| formula | space group | method | result |
|---|---|---|---|
| Cu6AgGa | P-6m2 | DFT-r2SCAN | minimum Cu–Cu interatomic distance 2.51 Å; d$_{NN}$(Cu–Ag) 2.61 Å; d$_{NN}$(Cu–Ga) 2.61 Å |
| Ta3NbSn | C2/c | DFT-r2SCAN | d$_{NN}$(Ta–Nb) 2.64 Å; d$_{NN}$(Nb–Sn) 2.94 Å |
| Eu$_3$O$_7$Sc$_2$ | Cmc2$_1$ | DFT-r2SCAN | d$_{NN}$(Sc–O) 2.06 Å; d$_{NN}$(Eu–O) 2.30 Å |
| La$_3$NiSn | P6$_3$/mmc | DFT-r2SCAN | d$_{NN}$(La–Ni) 2.79 Å; d$_{NN}$(La–Sn) 3.50 Å |
| Ag$_7$SnZn$_5$ | Imm2 | DFT-r2SCAN | minimum Zn–Zn interatomic distance 2.59 Å; d$_{NN}$(Ag–Zn) 2.65 Å; minimum Ag–Ag interatomic distance 2.77 Å; d$_{NN}$(Ag–Sn) 3.14 Å |
| GaPd$_4$Zn$_2$Zr | P4/mmm | DFT-r2SCAN | d$_{NN}$(Pd–Ga) 2.66 Å; d$_{NN}$(Pd–Zn) 2.66 Å; d$_{NN}$(Zr–Pd) 2.76 Å |
| Cs3HoSc2Te6 | C2/m | r2SCAN+rVV10 | d$_{NN}$(Sc–Te) 2.97 Å; d$_{NN}$(Ho–Te) 3.06 Å; d$_{NN}$(Cs–Te) 3.71 Å |
| Mg$_3$O$_6$Te | P2$_1$/c | DFT-r2SCAN | d$_{NN}$(Te–O) 1.91 Å; d$_{NN}$(Mg–O) 1.98 Å |
| AgGa$_6$Zn$_8$ | R$\bar{3}$ | DFT-r2SCAN | d$_{NN}$(Zn–Ga) 2.53 Å; d$_{NN}$(Ag–Zn) 2.62 Å |
| IrMnO$_6$Pt | P$\bar{3}$1c | r2SCAN+U | d$_{NN}$(Ir–O) 1.95 Å; d$_{NN}$(Pt–O) 2.00 Å; d$_{NN}$(Mn–O) 2.12 Å |
| Cl$_6$HgLiU | P312 | r2SCAN+rVV10 | d$_{NN}$(U–Cl) 2.53 Å; d$_{NN}$(Li–Cl) 2.56 Å; d$_{NN}$(Hg–Cl) 3.48 Å |
| Bi$_2$Sc$_3$Se | Fddd | DFT-r2SCAN | d$_{NN}$(Sc–Se) 2.81 Å; d$_{NN}$(Sc–Bi) 2.93 Å |
| AlIn$_3$La$_2$Zn$_4$ | P$\bar{4}$m2 | DFT-r2SCAN | d$_{NN}$(Zn–In) 2.60 Å; d$_{NN}$(Zn–Al) 2.68 Å; d$_{NN}$(La–Zn) 3.39 Å |
| C16H16N2O | P21 | r2SCAN+rVV10 | d$_{NN}$(H–N) 1.01 Å; d$_{NN}$(C–H) 1.08 Å; d$_{NN}$(C–O) 1.23 Å; d$_{NN}$(C–N) 1.28 Å; minimum C–C interatomic distance 1.38 Å |
| F$_4$Li$_2$V | Imma | r2SCAN+U | d$_{NN}$(Li–F) 1.90 Å; d$_{NN}$(V–F) 2.06 Å |
| AlS$_5$Sr$_2$Zr | Cmc2$_1$ | DFT-r2SCAN | d$_{NN}$(Al–S) 2.19 Å; d$_{NN}$(Zr–S) 2.50 Å; d$_{NN}$(Sr–S) 2.97 Å |
| Sr3IrZn2 | Pnma | DFT-r2SCAN | d$_{NN}$(Ir–Zn) 2.52 Å; d$_{NN}$(Sr–Ir) 3.11 Å; d$_{NN}$(Sr–Zn) 3.13 Å |
| BaNa$_2$Nb$_2$O$_7$ | Imm2 | DFT-r2SCAN | d$_{NN}$(Nb–O) 1.85 Å; d$_{NN}$(Na–O) 2.22 Å; d$_{NN}$(Ba–O) 2.78 Å |
| Ca$_2$Ga$_6$Rh | C2/m | DFT-r2SCAN | d$_{NN}$(Rh–Ga) 2.52 Å; d$_{NN}$(Ca–Ga) 3.03 Å |
| La3PuO7 | Cmcm | DFT-r2SCAN | d$_{NN}$(Pu–O) 2.11 Å; d$_{NN}$(La–O) 2.35 Å |
| ORuZr$_3$ | Cmcm | DFT-r2SCAN | d$_{NN}$(Zr–O) 2.32 Å; d$_{NN}$(Zr–Ru) 2.72 Å |
| Ga$_2$NbV$_2$ | P4/mbm | DFT-r2SCAN | minimum Ga–Ga interatomic distance 2.44 Å; d$_{NN}$(V–Ga) 2.51 Å; d$_{NN}$(Nb–Ga) 2.69 Å |
| Dy$_7$Ir$_2$Te$_2$ | Imm2 | DFT-r2SCAN | d$_{NN}$(Dy–Ir) 2.84 Å; d$_{NN}$(Dy–Te) 3.12 Å |
| CaMo13P9 | P-6m2 | DFT-r2SCAN | d$_{NN}$(Mo–P) 2.35 Å; d$_{NN}$(Ca–P) 2.89 Å |